DFT results

Q: What does DFT-HSE06 give for As on O's site in alpha-quartz SiO2 (P3221) (net spin 1 μB at charge +2 and 0 μB at charge +1, in a metastable form at charge +1) (remark: it has rearranged away from the named sites; a lower state was found)?
A: The mass-weighted displacement ΔQ between the charge states (+2/+1) is 2.16 amu^½ Å and the largest displacement of an atom between the charge states (+2/+1) is 0.14 Å.

Task: estimate the LC-ωPBE + transition-state theory with a kT/h prefactor result for a threefold-coordinated Si atom with one dangling bond and three N neighbours, near the interface between Si3N4 and the polar faces of Al0.25Ga0.75N (1.0 Å into the amorphous Si3N4 from interface 2, the N face, (000-1), of Al0.25Ga0.75N against Si3N4, total charge 0, reaction: Si• + H2 → Si-H + H) (remark: one path at one site in one model; not checked against measurements).
Answer: log10 of the zero-point-corrected forward rate per second (at 125 °C) 7.2 and log10 of the zero-point-corrected forward rate per second (at 400 °C) 9.8